Formula & Space group & Case & Method & Calculated Eg [eV] \\
\hline
Bi2GaSbTe6 & - & 2D slab & AM05 & 0.16 \\
Ni4InSb & P-6m2 & (11-20) surface, 8.6 Å film & DFT-PBE & 0.00 \\